DFT results

| Compound | Space group | System | Functional | Remark | Result | experiment |
|---|---|---|---|---|---|---|
| Pt4Ag | C2/m | - | EAM (force field) | - | compression modulus 213 GPa | - |
| Y₈Sb₃PTe₄ | R3̄m, no. 166 | neutral Y vacancy (VY) (next to 1 P, 2 Sb and 3 Te), cell size N_atoms = 32 | DFT-r2SCAN | - | average outward displacement of the defect's nearest neighbors -0.006 Å; maximum host-atom displacement Δr_max 0.185 Å | - |
| ordered Cd₀.₅Hg₀.₅Se₀.₇₅Te₀.₂₅ | P1, no. 1 | neutral Se vacancy (VSe) (site 1 of 3), 32-atom simulation cell, with respect to the elemental phases | WC | doubtful: it includes the strain energy of another functional's geometry | E_form 3.00 eV | - |
| Ta₈VCrC₈ (tantalum vanadium chromium carbide) | P4/m, no. 83 | - | GAM | - | total magnetic moment per atom 0.13 μB per atom | - |
| ordered BiPTe₀.₂₅S₀.₇₅ | Pm, no. 6 | - | DFT-r2SCAN | doubtful: it includes the strain energy of another functional's geometry | formation energy referenced to the Pnma phases of BiPTe and BiPS 22.49 meV per atom | - |
| GaV₂C MAX phase | - | Ir-on-Ga substitution (Ir(Ga)), 25% Ir-doped | DFT-r2SCAN | - | electronic density of states near the Fermi level (within about 0.4 eV) 0.533 states/eV per atom | - |
| CdHgZn6TeSe7 | Cm | - | MACE-MPA-0 (machine-learned potential) | - | volume per atom 26.1 Å³/atom | - |
| BiIn2Sb3Te9 | Cm | - | HSE06+D3 | - | volume per atom 32.2 Å³/atom | - |
| antifluorite dimagnesium carbide | - | Mn-on-Mg substitution (MnMg), 1-in-32 replacement | PET-OMat-S (machine-learned potential) | - | energy of substitution 0.79 eV | - |
| zinc blende mercuric selenide | F4̄3m, no. 216 | Ir-on-Hg substitution (IrHg), 1-in-16 replacement | DFT (LDA) | doubtful: the moment doesn't fit the electron count, so bands are partly filled on this k-mesh | calculated E_gap (HOMO-LUMO) 0.000 eV | - |
| MnCo4Ni8 | C2/m | - | PET-OMat-S (machine-learned potential) | - | compression modulus 171 GPa | - |
| intermetallic Ba₂CaMg₃ | P4/mmm, no. 123 | - | DFT-PBEsol | - | compression modulus 20 GPa | - |
| (100) intermetallic MgRu₂Sn₂ surface | P4/mbm, no. 127 | 7.4 Å thin film | DFT-r2SCAN | - | work function φ 4.45 eV | - |
| cadmium telluride (CdTe) | - | Si-on-Te substitution (SiTe), 6.25% Si-doped | HSE03 | - | calculated largest energy gap near the Fermi level 0.807 eV; net spin magnetization integrated over the cell 2 Bohr magnetons; maximum local spin moment 0.278 Bohr magnetons | undoped CdTe (zincblende, F-43m): band gap 1.43 eV (298 K) |
| MgGeNb₂O₈ | Cm, no. 8 | Ti-on-Nb substitution (TiNb) (site 2 of 2), 1-in-8 replacement | r2SCAN+D3(BJ)-ATM | - | maximum local spin moment 0.107 Bohr magnetons | - |
| TiNiSi₄ (titanium nickel silicide) | C2/m, no. 12 | neutral B interstitial defect (Bᵢ), 36-atom simulation cell, with respect to the elemental phases | DFT-PBEsol | - | E_form 0.48 eV | - |